Calculated properties

Formula  Symmetry  Method  Remark  Excess enthalpy over a mechanical mixture of P6222 SiO2 and P6222 GeO2 [meV/atom]
Si2GeO6  C222  DFT (PBE)  doubtful: the cell and its end members may not have kept one structure  4.036